Simulation summary

formula & theory & remark & result \\
\hline
C2/m BiSe$_2$ (10$\bar{1}$)/P3$_1$21 Te (10$\bar{1}$0) interface & r²SCAN+rVV10 with HSE06 band edges & - & valence-band offset (BiSe$_2$ minus Te) -0.59 eV; conduction-band offset (BiSe$_2$ minus Te) -0.24 eV \\
Fm$\bar{3}$m PbTe (110)/P6$_3$/mmc MnTe (11$\bar{2}$0) interface & r²SCAN+rVV10 with HSE06 band edges & this method missed its lab check & valence-band offset (PbTe minus MnTe) -0.23 eV; conduction-band offset (PbTe minus MnTe) -1.09 eV \\
F$\bar{4}$3m DyNiSb (110)/Fddd BaAu$_2$P$_4$ (001) interface & r²SCAN+rVV10 with HSE06 band edges & 4f levels left out & valence-band offset (DyNiSb minus BaAu$_2$P$_4$) -0.03 eV; conduction-band offset (DyNiSb minus BaAu$_2$P$_4$) -0.36 eV \\
Cmce Ba5Sb4(100) on Fm-3m PbS(100) & r²SCAN+rVV10 with HSE06 band edges & this method missed its lab check & valence-band offset (Ba$_5$Sb$_4$ minus PbS) 0.12 eV; conduction-band offset (Ba$_5$Sb$_4$ minus PbS) 0.52 eV \\